Simulation summary

At the r2SCAN+rVV10 level, Ni(110) on top of cubic ZrO2(110), lattice match 2 (remark: this method failed a lab check: work of separation) shows a work of separation of 2.63 J/m².
At the r2SCAN+rVV10 level, Au(111) on top of Ta2AlC(0001) shows a work of separation of 4.20 J/m², a shortest distance across of 2.67 Å and a contact potential of 0.0761 eV.